DFT results

Crystal & Symmetry & Functional & Remark & Energy of mixing from Sr3NSb and Mg3NSb in the Pm-3m structure [meV/atom] \\
\hline
Mg$_2$NSbSr & P4/mmm, no. 123 & HSE06 & doubtful: it includes the strain energy of another functional's geometry & 121.6 \\